[DFT (r2SCAN)] alpha-gallium(III) nitride, substitutional phosphorus on the nitrogen site complexed with substitutional magnesium on the gallium site (P_{N}–Mg_{Ga}), charge-state-specific ground-state geometry (remark: the pair may not be bound; not checked against measurements): defect relaxation volume in charge state -1 at EF = E_VBM = 16.6 Å³, defect relaxation volume in charge state -1 at EF = E_CBM = 10.9 Å³, change in formation energy per unit tensile biaxial strain in the (001) plane for charge state -1 with the Fermi level at the valence band maximum = -320 meV/%, first derivative of the defect formation energy with respect to tensile strain, [100] uniaxial stress, q = -1, Fermi level pinned at the top of the valence band = -108 meV/%
[DFT (r2SCAN)] α-aluminum oxide [R-3c], substitutional silicon on the aluminum site complexed with substitutional germanium on the aluminum site (Si_{Al}–Ge_{Al}), charge-state-specific ground-state geometry (remark: not checked against measurements): defect relaxation volume in charge state -2 at EF = E_VBM = 23.8 Å³, defect relaxation volume in charge state -2 at EF = E_CBM = 7.9 Å³, change in formation energy per unit tensile biaxial strain in the (001) plane for charge state -2 with the Fermi level at the valence band maximum = -829 meV/%, first derivative of the defect formation energy with respect to tensile strain, [100] uniaxial stress, q = -2, Fermi level pinned at the top of the valence band = -292 meV/%
[hybrid DFT (HSE06)] 4H-silicon carbide, fluorine in an interstitial position complexed with a vacant silicon site (F_{i}–Va_{Si}), charge-state-specific ground-state geometry (remark: the spin is unsure; not checked against measurements): defect relaxation volume in charge state -1 at EF = E_VBM = 7.2 Å³, defect relaxation volume in charge state -1 at EF = E_CBM = 6.8 Å³, change in formation energy per unit tensile biaxial strain in the (001) plane for charge state -1 with the Fermi level at the valence band maximum = -177 meV/%, minimum ∂E_form/∂ε over orientations, uniaxial tension along [100] with lateral relaxation, charge state -1, Fermi level at Ev = -85 meV/%, formation energy change per unit tensile strain under [100] uniaxial stress, highest value over orientations, q = -1, EF at the valence band maximum = -40 meV/%